{"compound": "Nd3AgSiS7", "space_group": "#173", "method": "r2SCAN meta-GGA", "Ag-projected mean phonon frequency [cm⁻¹]": 111, "Nd-projected mean phonon frequency [cm⁻¹]": 105, "Si-projected mean phonon frequency [cm⁻¹]": 393, "S-projected mean phonon frequency [cm⁻¹]": 243}
{"compound": "AgBS2", "space_group": "#4", "method": "r2SCAN meta-GGA", "Ag-projected mean phonon frequency [cm⁻¹]": 67, "B-projected mean phonon frequency [cm⁻¹]": 607, "S-projected mean phonon frequency [cm⁻¹]": 271}
{"compound": "Mg2Se3O8", "space_group": "#15", "method": "r2SCAN meta-GGA", "Mg-projected mean phonon frequency [cm⁻¹]": 304, "Se-projected mean phonon frequency [cm⁻¹]": 248, "O-projected mean phonon frequency [cm⁻¹]": 446}
{"compound": "ordered InAs0.5P0.5", "space_group": "#115", "method": "r²SCAN+rVV10", "In-projected mean phonon frequency [cm⁻¹]": 121, "As-projected mean phonon frequency [cm⁻¹]": 178, "P-projected mean phonon frequency [cm⁻¹]": 285}
{"compound": "stannite CZGeSe", "space_group": "#121", "method": "r2SCAN meta-GGA", "Cu-projected mean phonon frequency [cm⁻¹]": 124, "Zn-projected mean phonon frequency [cm⁻¹]": 137, "Ge-projected mean phonon frequency [cm⁻¹]": 189, "Se-projected mean phonon frequency [cm⁻¹]": 160}
{"compound": "Na2HfSi2O7", "space_group": "#2", "method": "r2SCAN meta-GGA", "Na-projected mean phonon frequency [cm⁻¹]": 169, "Hf-projected mean phonon frequency [cm⁻¹]": 163, "Si-projected mean phonon frequency [cm⁻¹]": 599, "O-projected mean phonon frequency [cm⁻¹]": 489}
{"compound": "AlIrF6", "space_group": "#148", "method": "r2SCAN meta-GGA", "Al-projected mean phonon frequency [cm⁻¹]": 452, "Ir-projected mean phonon frequency [cm⁻¹]": 187, "F-projected mean phonon frequency [cm⁻¹]": 366}
{"compound": "antifluorite dirubidium sulfide", "method": "r²SCAN+rVV10", "Rb-projected mean phonon frequency [cm⁻¹]": 74, "S-projected mean phonon frequency [cm⁻¹]": 153}
{"compound": "YSc2In3Se6", "space_group": "C2/m", "method": "r²SCAN+rVV10", "Y-projected mean phonon frequency [cm⁻¹]": 143, "Sc-projected mean phonon frequency [cm⁻¹]": 191, "In-projected mean phonon frequency [cm⁻¹]": 51, "Se-projected mean phonon frequency [cm⁻¹]": 126}
{"compound": "sodium cobalt carbonophosphate (Na3Co(CO3)(PO4))", "space_group": "#4", "method": "r²SCAN+U", "Na-projected mean phonon frequency [cm⁻¹]": 188, "Co-projected mean phonon frequency [cm⁻¹]": 199, "C-projected mean phonon frequency [cm⁻¹]": 1009, "P-projected mean phonon frequency [cm⁻¹]": 643, "O-projected mean phonon frequency [cm⁻¹]": 494}
{"compound": "Co2O(PO4)", "space_group": "#141", "method": "r²SCAN+U", "mean phonon frequency [cm⁻¹]": 433, "ΘD from the first moment of the phonon DOS [K]": 831, "max. phononic bandgap width [cm⁻¹]": 342, "E_ZPE [meV/atom]": 80.6, "heat capacity per unit mass at constant volume and 298 K [J/g·K]": 0.613}
{"compound": "Ca2AgF6", "space_group": "#2", "method": "r2SCAN meta-GGA", "Ag-projected mean phonon frequency [cm⁻¹]": 145, "Ca-projected mean phonon frequency [cm⁻¹]": 224, "F-projected mean phonon frequency [cm⁻¹]": 266}
{"compound": "La4FeGa3O12", "space_group": "#2", "method": "r²SCAN+U", "La-projected mean phonon frequency [cm⁻¹]": 130, "Fe-projected mean phonon frequency [cm⁻¹]": 264, "Ga-projected mean phonon frequency [cm⁻¹]": 239, "O-projected mean phonon frequency [cm⁻¹]": 394}
{"compound": "Cs2S2O3·H2O", "space_group": "#12", "method": "r2SCAN meta-GGA", "Cs-projected mean phonon frequency [cm⁻¹]": 60, "H-projected mean phonon frequency [cm⁻¹]": 1642, "S-projected mean phonon frequency [cm⁻¹]": 417, "O-projected mean phonon frequency [cm⁻¹]": 425}
{"compound": "AgAuAl2Te4", "space_group": "#82", "method": "r²SCAN+rVV10", "Ag-projected mean phonon frequency [cm⁻¹]": 82, "Au-projected mean phonon frequency [cm⁻¹]": 50, "Al-projected mean phonon frequency [cm⁻¹]": 278, "Te-projected mean phonon frequency [cm⁻¹]": 113}
{"compound": "La2P3N7", "space_group": "C2/c", "method": "r2SCAN meta-GGA", "La-projected mean phonon frequency [cm⁻¹]": 136, "P-projected mean phonon frequency [cm⁻¹]": 565, "N-projected mean phonon frequency [cm⁻¹]": 606}